At the r2SCAN shifted to the HSE06 gap + SOC level, monoclinic Ba4Bi2S (C2/m, No. 12) shows a n(589 nm) at 44° from c of 3.16, a b-axis refractive index at 589 nm of 3.28 and a n(589 nm) at 19° from the a axis of 3.50.